Computed values

crystal, space group, system, functional, result
monoclinic Au1 Ba1 Bi2 Pt1, #11, "(100) slab, slab thickness = 10.0 Å", r²SCAN, surface energy 0.6 J/m²
monoclinic Hf3 Mo4 Si4 Zr1, #6, -, HSE06, theoretical band gap 0.0 eV
tetragonal Co4 Cu1 Pt5, #123, "Fe_Co (site 2 of 2), Fe doping level: 12.5%", r2SCAN+rVV10, density of states within about 0.4 eV of the Fermi level 0.699 states/eV per atom; spin polarisation near the Fermi level -52.60 %; net spin moment of the cell 21.11 μB; largest spin moment on one atom 3.398 μB
monoclinic As1 Cd1 Fr2 Sb1 Zn1, #8, -, PBEsol, energy of mixing from Fr2ZnCdAs2 and Fr2ZnCdSb2 in the P-6m2 structure 5.999 meV/atom